Ca on Ga's site next to Zn on Ga's site in wurtzite GaN [P63mc] (charge -1, spin 1/2, about Cs symmetry, nucleus: Zn with 4 N at 2.00 to 2.03 Å, part of the defect, 2.03 Å from the atom with the most spin) was studied in DD-PBE0 on HSE06 geometries, where its eQV_zz/h (⁶⁷Zn) equals 14.8 MHz and its atomic spin population (Voronoi partitioning) equals 0.016 electrons. Within DD-PBE0 on HSE06 geometries, Mo on Zn's site in wurtzite ZnO [P63mc] (charge +2, spin 1, about C3v symmetry, nucleus: Zn with 4 O at 1.92 to 2.13 Å, 3.05 Å from the atom with the most spin, mean of 3 alike) is found to have an eQV_zz/h (⁶⁷Zn) of 33.5 MHz and an atomic spin population (Voronoi partitioning) of 0.008 electrons.